* B3 AlAs, H_i-Si_Al associate, charge 0, C3v symmetry: PBEsol at r²SCAN's lattice H–Si bond length at the defect (64-site supercell, single k-point) 1.576 Å
* cubic InP (#216), H_i-Si_In associate, charge 0, C3v symmetry: PBEsol at r²SCAN's lattice H–Si bond length at the defect (64-site supercell, single k-point) 1.552 Å